We ran SG4 on Zr2Nb2C3 (space group C2/m) and found that its mean density of states in a window of roughly ±0.2 eV centred on E_F is 0.311 states/eV per atom.